Computed values

gas-phase proton-transfer reaction MoO2Br2 + CH3CH2OH → MoO2(CH3CH2O)Br + HBr | ωB97X-D3(BJ) | new Mo–O bond length in the first product: 1.84 Å | Mayer bond order of the new Mo-O bond in the first product: 0.96 | first product's Hirshfeld charge on molybdenum: 0.90 e | H-Br bond length in the second product (bond formed by the reaction): 1.42 Å | Mayer bond order (MBO) of the newly formed H–Br bond in the second product: 0.99
third transition state for cleavage of the Mo–O bond in the MoO3 cluster model MoO2(OH)-OMoO2OH by HF2⁻ in aqueous solution, 6 further explicit waters, etchant at 1 mol/L, a path on which the metal first binds the new group; at this point: Mo-O breaks | B3LYP-D4/C-PCM | molybdenum–oxygen separation along the bond to the leaving group: 3.322 Å | modulus of the imaginary frequency ω_i: 42 cm^-1
the third transition state in the aqueous cleavage of the Mo-O bond of MoO2(OH)-OMoO2OH (a cluster model of MoO3) by H3PO4, no further explicit waters, etchant at 1 mol/L, a path on which the metal first binds the new group; at this point: Mo-O breaks | B3LYP-D4/C-PCM | molybdenum–oxygen separation along the bond to the leaving group: 3.141 Å | modulus of the imaginary frequency ω_i: 48 cm^-1
the product complex of the gas-phase ligand exchange MoO2(acac)2 + SiH(CH3)3 → MoH(O)2(acac) + Si(CH3)3(OC(CH3)(CHC(CH3)(O))), singlet; acac: acetylacetonate | ωB97X-D3(BJ) | Mo-O internuclear distance for the bond broken in going from reactants to products: 2.39 Å | Mo-O Mayer bond order (bond broken by the reaction): 0.20 | Si-H internuclear distance for the bond broken in going from reactants to products: 3.72 Å | Si-H Mayer bond order (bond broken by the reaction): 0.00 | d(Mo–H) for the bond formed by the reaction: 1.70 Å | Mayer bond order of the Mo–H bond formed in the reaction: 0.92